{"formula": "Ti6NiC4", "sg": "C2/m", "xc": "r2SCAN", "mass density [g/cm^3]": 4.86, "signed distance to the hull of all other phases (positive above) [meV/atom]": 152, "atomization energy per atom [eV per atom]": 6.46, "D(EF) [per eV per atom]": 0.57}